r2SCAN+rVV10 gives the reaction C3H9OSi* + H* → C3H10OSi at a full inhibitor layer of (diethylamino)trimethylsilane (bound by SiMe3(NEt2) + H* → SiC3H9* + C4H11N; 0.7 per nm²) on methylated amorphous SiO2 (a model of SiOCH), with 2.8 Si-CH3 and 1.4 OH per nm² (1.45 nm² cell) (remark: this method missed its lab check on layers' densities and losses; from a constrained structure, not a true saddle; one patch of a glass that a learned potential made; the products lie above the transition state; the saddle may be that of another motion; the slab may have a lower form) an energy barrier to reaction of 5.70 eV.

RPBE//r2SCAN+rVV10 predicts that the reaction Si2H5* + H* → SiH2* + SiH4(g) (elimination from an adsorbed fragment; the group's SiH3 leaves with the other site's H) at two neighbouring atoms of a step's edge (Si-Si2H5 and Si-H) on otherwise H-terminated Si(001)-(2×1) with nonrebonded SB steps (4.73 nm² cell) (remark: not checked against measurements) has a ΔE‡ of 2.60 eV and a barrier for the back reaction of the adsorbed products of 0.29 eV.